First-principles data

With PBEsol (partly with r2SCAN force constants) + T-matrix and Boltzmann transport, we obtain for a chromium interstitial defect (Cr$_\text{i}$) in 3C-CSi (F$\bar{4}$3m) (1 × 10^20 defects per cm^3, each with charge +1 and 5 unpaired electrons, no phonon scattering by free carriers) (remark: the same calculation in r2SCAN missed its lab check on dopants that give free carriers; the defect's scattering is probably a little low; leaves out scattering by the defect's spin or reorientation; may not be converged in the phonon mesh) a κ$_L$ (300 K, massless defect, IFC perturbation only) of 292 W m⁻¹ K⁻¹.
Calculations on a palladium-for-gallium substitution (PdGa) in β-Ga$_2$O$_3$ (C2/m) (q = +1 defects on Ga(oct) sites at 1E20/cm³, excl. free-carrier scattering, directional avg.) with HSE06 (partly with r2SCAN force constants) + T-matrix and Boltzmann transport (remark: the same calculation in r2SCAN missed its lab check on dopants that give free carriers) yield a phonon thermal conductivity at 300 K with the defect's mass mismatch but unchanged force constants of 15.8 W m⁻¹ K⁻¹.
Calculations on a boron-for-indium substitution (BIn) in zinc indium gallium oxide (ZnInGaO$_4$) (R3m) (ordered model, defect charge +3, 1 unpaired electron, B relaxed off-centre, carriers not scattering phonons, 1·10²⁰ defects/cm³, direction-averaged value) with PBEsol (partly with r2SCAN force constants) + T-matrix and Boltzmann transport (remark: the same calculation in r2SCAN missed its lab check on dopants that give free carriers; the defect's scattering is probably a little low; leaves out scattering by the defect's spin or reorientation; the real, disordered material conducts heat much less well) yield a lattice thermal conductivity at 300 K with defect scattering from force-constant changes only of 13.9 W m⁻¹ K⁻¹.